Simulation summary

GGA-PBEsol run on orthorhombic perovskite sodium trifluorozincate, (001) surface, 5.4-Å-thick slab finished: electron affinity χ = 3.2 eV